Computed values

When β-sodium gallate is calculated with r²SCAN, the rms displacement along one axis at 0 K (Na) is 0.064 Å, the rms displacement along one axis at 0 K (Ga) is 0.038 Å and the rms displacement along one axis at 0 K (O) is 0.059 Å. We ran r²SCAN + SOC on electrons in the conduction band of Ba2 Cu1 F1 O2 in R-3m and found that its Seebeck coefficient at 900 K (doping 1e+18 per cm³) is -770 μV/K, its Seebeck coefficient at 900 K (doping 1e+19 per cm³) is -572 μV/K, its Seebeck coefficient at 900 K (doping 1e+20 per cm³) is -374 μV/K and its Seebeck coefficient at 900 K (doping 1e+21 per cm³) is -184 μV/K. We ran r²SCAN on B6 Li1 Si1 in Cmce and found that its mean on site force constant (Li) is 53 N/m, its mean on site force constant (Si) is 330 N/m and its mean on site force constant (B) is 328 N/m. When Bi2 O6 Sr1 Te1 in R3 is calculated with r²SCAN (remark: without LO-TO splitting), the highest zone-center phonon is 702 cm-1. We ran r²SCAN on TiCrAs in P-62m and found that its rms displacement along one axis at 298 K (Ti) is 0.073 Å, its rms displacement along one axis at 298 K (Cr) is 0.075 Å and its rms displacement along one axis at 298 K (As) is 0.070 Å. When electrons in the conduction band of Sn2 Te5 in C2/m is calculated with r²SCAN + SOC (remark: The undoped crystal's own electrons and holes change the coefficient by 10 μV/K or more up to 10¹⁸ per cm³ at 300 K, up to 10¹⁹ at 600 K and up to 10²⁰ at 900 K, and the second set's often at heavier doping and lower temperature too. Those values, of which some even have their sign reversed, hang on the gap, and on giving electrons and holes the same relaxation time. r2SCAN usually makes a gap too narrow. HSE06 gives these bands a gap of 0.32 eV), the Seebeck coefficient at 600 K (doping 1e+18 per cm³) is 14 μV/K, the Seebeck coefficient at 600 K (doping 1e+19 per cm³) is -193 μV/K, the Seebeck coefficient at 600 K (doping 1e+20 per cm³) is -161 μV/K and the Seebeck coefficient at 600 K (doping 1e+21 per cm³) is -90 μV/K. We ran r²SCAN on Cu3 Sb4 V2 in P6_3/mmc and found that its mean on site force constant (V) is 201 N/m, its mean on site force constant (Cu) is 47 N/m and its mean on site force constant (Sb) is 129 N/m. When electrons in Hg2OCl in C2/c is calculated with HSE06 + SOC, the highest power factor over relaxation time (300 K) is 20 ×10¹⁰ W/(m K² s), the highest power factor over relaxation time (600 K) is 37 ×10¹⁰ W/(m K² s) and the highest power factor over relaxation time (900 K) is 48 ×10¹⁰ W/(m K² s). We ran r²SCAN on A15 Mo3Al and found that its mean phonon frequency (Mo) is 200 cm-1 and its mean phonon frequency (Al) is 327 cm-1. We ran r²SCAN on pyrope garnet Mg3Al2Si3O12 and found that its rms displacement along one axis at 0 K (Mg) is 0.059 Å, its rms displacement along one axis at 0 K (Al) is 0.042 Å, its rms displacement along one axis at 0 K (Si) is 0.038 Å and its rms displacement along one axis at 0 K (O) is 0.052 Å. When CoMn5O12 in C2/m (at 600 K) is calculated with r²SCAN+U+rVV10, the lattice thermal conductivity (a) is 64 W/(m K), the lattice thermal conductivity (b) is 58 W/(m K) and the lattice thermal conductivity (c) is 4.0 W/(m K). When holes in Sr2MgBi2 in Cmc21 is calculated with r²SCAN + SOC (remark: The undoped crystal's own electrons and holes change the coefficient by 10 μV/K or more up to 10¹⁸ per cm³ at 600 K and up to 10¹⁹ at 900 K, and the second set's often at heavier doping and lower temperature too. Those values hang on the gap, and on giving electrons and holes the same relaxation time. r2SCAN usually makes a gap too narrow. HSE06 gives these bands a gap of 0.47 eV), the highest power factor over relaxation time (300 K) is 3.9 ×10¹⁰ W/(m K² s), the highest power factor over relaxation time (600 K) is 11 ×10¹⁰ W/(m K² s) and the highest power factor over relaxation time (900 K) is 19 ×10¹⁰ W/(m K² s).